SrLiZn in #129, using the SrMgZn cell parameters by GGA-PBEsol (remark: without LO-TO splitting) => highest-frequency Γ mode without LO–TO splitting 281 1/cm